[optB88-vdW//rev-vdW-DF2] the reaction Zn(C2H5)2(g) + 1/2 [CoCl2]2(g) → Co(s) + ZnCl2(g) + C2H4(g) + C2H6(g) (remark: this method missed its lab check, putting depositions too far uphill): electronic energy change of the reaction, ΔE = -2.09 eV, reaction free energy at 200 °C with each gas at 1 bar = -2.87 eV, reaction free energy at 300 °C with each gas at 1 bar = -3.02 eV, reaction free energy at 400 °C with each gas at 1 bar = -3.16 eV
[RPBE//rev-vdW-DF2] the reaction MoI4(g) + 12 SiHCl3(g) → MoSi2(s) + 6 SiCl4(g) + 4 SiCl3I(g) + 6 H2(g) (remark: this method missed its lab check, putting depositions too far uphill): electronic energy change of the reaction, ΔE = -1.53 eV, reaction free energy at 200 °C with each gas at 1 bar = -2.43 eV, reaction free energy at 300 °C with each gas at 1 bar = -2.57 eV, reaction free energy at 400 °C with each gas at 1 bar = -2.71 eV
[rev-vdW-DF2] the reaction Pt(CH3)2(CO)2(g) + HCHO(g) → Pt(s) + 3 CO(g) + 2 CH4(g) (remark: this method missed its lab check, putting depositions too far uphill): electronic energy change of the reaction, ΔE = -0.37 eV, reaction free energy at 200 °C with each gas at 1 bar = -2.28 eV, reaction free energy at 300 °C with each gas at 1 bar = -2.65 eV, reaction free energy at 400 °C with each gas at 1 bar = -3.01 eV
[rev-vdW-DF2] reaction 1/2 [Cu(Me-amd)]2(g) + HCOOH(g) → Cu(s) + HMe-amd(g) + CO2(g) + 1/2 H2(g), HMe-amd: N,N'-dimethylacetamidine, Me-amd: N,N'-dimethylacetamidinate (remark: this method missed its lab check, putting depositions too far uphill): electronic energy change of the reaction, ΔE = -0.68 eV, reaction free energy at 200 °C with each gas at 1 bar = -1.46 eV, reaction free energy at 300 °C with each gas at 1 bar = -1.60 eV, reaction free energy at 400 °C with each gas at 1 bar = -1.74 eV
[rev-vdW-DF2] reaction 2 Ni(CH2CHCH2)Cp(g) + 6 Al(CH3)2Cl(g) → Ni2Al3(s) + 3 Al(CH3)Cl2(g) + 7 C2H2(g) + 11 CH3(g) (remark: this method missed its lab check, putting depositions too far uphill): electronic energy change of the reaction, ΔE = 30.37 eV, reaction free energy at 200 °C with each gas at 1 bar = 19.74 eV, reaction free energy at 300 °C with each gas at 1 bar = 17.85 eV, reaction free energy at 400 °C with each gas at 1 bar = 15.96 eV
[rev-vdW-DF2] the reaction Ni(tmeda)Cl2(g) + 2 AlH3(N(CH3)3)(g) → Ni(s) + 2 AlCl(g) + 2 N(CH3)3(g) + 2 C2H2(g) + 2 HCN(g) + 8 H2(g), tmeda: tetramethylethylenediamine (remark: this method missed its lab check, putting depositions too far uphill): electronic energy change of the reaction, ΔE = 11.15 eV, reaction free energy at 200 °C with each gas at 1 bar = 0.54 eV, reaction free energy at 300 °C with each gas at 1 bar = -1.32 eV, reaction free energy at 400 °C with each gas at 1 bar = -3.19 eV
[r²SCAN+rVV10//rev-vdW-DF2] reaction Ti(CH3)2Cp2(g) + 6 SiH2I2(g) → TiSi2(s) + 6 C2H4(g) + 4 SiI2(g) + 4 HI(g) (remark: this method missed its lab check, putting depositions too far uphill): electronic energy change of the reaction, ΔE = 10.08 eV, reaction free energy at 200 °C with each gas at 1 bar = 4.96 eV, reaction free energy at 300 °C with each gas at 1 bar = 3.89 eV, reaction free energy at 400 °C with each gas at 1 bar = 2.84 eV
[rev-vdW-DF2] reaction MoH2Cp2(g) + 9 O2(g) → Mo(s) + 8 CO2(g) + 2 CO(g) + 6 H2(g) (remark: this method missed its lab check, putting depositions too far uphill): electronic energy change of the reaction, ΔE = -34.08 eV, reaction free energy at 200 °C with each gas at 1 bar = -38.35 eV, reaction free energy at 300 °C with each gas at 1 bar = -39.09 eV, reaction free energy at 400 °C with each gas at 1 bar = -39.84 eV
[rev-vdW-DF2] the reaction 1/2 [RhCl(PF3)2]2(g) + 1/4 CH3OH(g) → Rh(s) + 2 PF3(g) + 1/4 CO(g) + HCl(g) (remark: this method missed its lab check, putting depositions too far uphill): electronic energy change of the reaction, ΔE = 1.45 eV, reaction free energy at 200 °C with each gas at 1 bar = -0.65 eV, reaction free energy at 300 °C with each gas at 1 bar = -1.04 eV, reaction free energy at 400 °C with each gas at 1 bar = -1.41 eV
[r²SCAN+rVV10//rev-vdW-DF2] the reaction TaI5(g) + NH3(g) → TaN(s) + 3/2 H2(g) + 5/2 I2(g) (remark: this method missed its lab check, putting depositions too far uphill): electronic energy change of the reaction, ΔE = 1.95 eV, reaction free energy at 200 °C with each gas at 1 bar = 0.60 eV, reaction free energy at 300 °C with each gas at 1 bar = 0.39 eV, reaction free energy at 400 °C with each gas at 1 bar = 0.19 eV
[rev-vdW-DF2] reaction 1/2 [Cu(Me-amd)]2(g) + 7/6 [AlCl3]2(g) + 7/2 H2(g) → CuAl2(s) + 1/3 AlH2(Me-amd)(g) + 2/3 CH3CHNCH3(g) + 2/3 HCN(g) + 7 HCl(g), Me-amd: N,N'-dimethylacetamidinate (remark: this method missed its lab check, putting depositions too far uphill): electronic energy change of the reaction, ΔE = 8.55 eV, reaction free energy at 200 °C with each gas at 1 bar = 5.67 eV, reaction free energy at 300 °C with each gas at 1 bar = 5.11 eV, reaction free energy at 400 °C with each gas at 1 bar = 4.56 eV
[RPBE//rev-vdW-DF2] reaction ZrCl4(gas) + 2 Si2H6(gas) ⟶ ZrSi2(solid) + 2 SiCl2(gas) + 6 H2(gas) (remark: this method missed its lab check, putting depositions too far uphill): electronic energy change of the reaction, ΔE = 3.20 eV, reaction free energy at 200 °C with each gas at 1 bar = 0.26 eV, reaction free energy at 300 °C with each gas at 1 bar = -0.29 eV, reaction free energy at 400 °C with each gas at 1 bar = -0.84 eV
[RPBE//rev-vdW-DF2] the reaction Ru(Me-amd)2(CO)2(g) + Al(C2H5)3(g) → RuAl(s) + 5 C2H4(g) + 4 HCN(g) + 2 CO(g) + 9/2 H2(g), Me-amd: N,N'-dimethylacetamidinate (remark: this method missed its lab check, putting depositions too far uphill): electronic energy change of the reaction, ΔE = 8.90 eV, reaction free energy at 200 °C with each gas at 1 bar = -1.75 eV, reaction free energy at 300 °C with each gas at 1 bar = -3.63 eV, reaction free energy at 400 °C with each gas at 1 bar = -5.49 eV
[rev-vdW-DF2] WCl5(g) + 5 Zn(C2H5)2(g) → W(s) + 5 Zn(C2H5)Cl(g) + 5 C2H4(g) + 5/2 H2(g) (remark: this method missed its lab check, putting depositions too far uphill): electronic energy change of the reaction, ΔE = 0.03 eV, reaction free energy at 200 °C with each gas at 1 bar = -4.88 eV, reaction free energy at 300 °C with each gas at 1 bar = -5.74 eV, reaction free energy at 400 °C with each gas at 1 bar = -6.61 eV
[r²SCAN+rVV10//rev-vdW-DF2] reaction Ti(N(CH3)2)3Cp(g) → TiN(s) + 21/4 C(s) + N2(g) + 23/4 CH4(g) (remark: this method missed its lab check, putting depositions too far uphill): electronic energy change of the reaction, ΔE = -5.66 eV, reaction free energy at 200 °C with each gas at 1 bar = -9.63 eV, reaction free energy at 300 °C with each gas at 1 bar = -10.35 eV, reaction free energy at 400 °C with each gas at 1 bar = -11.06 eV
[r²SCAN+rVV10//rev-vdW-DF2] reaction Cu(acac)2(g) + 3/2 [AlCl3]2(g) + 5/2 H2(g) → CuAl(s) + 2 Al(acac)Cl2(g) + 5 HCl(g), acac: acetylacetonate (remark: this method missed its lab check, putting depositions too far uphill): electronic energy change of the reaction, ΔE = 1.10 eV, reaction free energy at 200 °C with each gas at 1 bar = -0.28 eV, reaction free energy at 300 °C with each gas at 1 bar = -0.57 eV, reaction free energy at 400 °C with each gas at 1 bar = -0.85 eV